compound  system  method  local moment μ_Zn (within atomic spheres, t = 12.76 fs) [μ_B]  local moment μ_Zn (within atomic spheres, t = 23.02 fs) [μ_B]  local moment μ_Zn (within atomic spheres, t = 36.45 fs) [μ_B]  local moment μ_Zn (within atomic spheres, t = 49.23 fs) [μ_B]  local moment μ_Zn (within atomic spheres, t = 67.81 fs) [μ_B]  local moment μ_Zn (within atomic spheres, t = 91.54 fs) [μ_B]
bare zinc-blende ZnS(110)  recoil ejection of Zn from the surface, kick along the outward normal to the Zn atom, which has 3 Zn-S bonds to the surface and lies 0.56 Å below the highest atom, 1.22 nm² cell at 0 K, one trajectory after a recoil of 7.413 eV  r2SCAN molecular dynamics  0.00  0.00  0.00  0.00  0.00  0.32